| Crystal | Space group | Functional | Result |
|---|---|---|---|
| tetragonal GaPt7Ca2P3 | I-4m2 | r²SCAN | average net Bader charge per Ca atom 1.44 e; average net Bader charge per Pt atom -0.50 e; average net Bader charge per Ga atom 0.95 e; average net Bader charge per P atom -0.11 e |
| Y6NiZn5 | Cmmm | r²SCAN | average net Bader charge per Y atom 1.49 e; average net Bader charge per Ni atom -1.82 e; average net Bader charge per Zn atom -1.42 e |
| rhombohedral Ga4Rh2CoSc | R-3m | r²SCAN | average net Bader charge per Sc atom 1.55 e; average net Bader charge per Co atom -0.11 e; average net Bader charge per Rh atom -1.03 e; average net Bader charge per Ga atom 0.16 e |
| monoclinic RbCs5Cl6 | C2/m | r2SCAN+rVV10 | average net Bader charge per Cs atom 0.85 e; average net Bader charge per Rb atom 0.86 e; average net Bader charge per Cl atom -0.85 e |
| hexagonal Ga6LaCa2 | P6/mmm | r²SCAN | average net Bader charge per Ca atom 1.41 e; average net Bader charge per La atom 1.46 e; average net Bader charge per Ga atom -0.71 e |
| LiScMgPt | F-43m | r²SCAN | average net Bader charge per Li atom 0.82 e; average net Bader charge per Sc atom 1.49 e; average net Bader charge per Mg atom 1.46 e; average net Bader charge per Pt atom -3.77 e |
| monoclinic Bi3AsSe3 | P2_1/m | r2SCAN+rVV10 | average net Bader charge per Bi atom 1.00 e; average net Bader charge per As atom -0.78 e; average net Bader charge per Se atom -0.74 e |
| orthorhombic Bi3TlO4Cl2 | Amm2 | r2SCAN+rVV10 | average net Bader charge per Tl atom 0.74 e; average net Bader charge per Bi atom 1.89 e; average net Bader charge per O atom -1.22 e; average net Bader charge per Cl atom -0.76 e |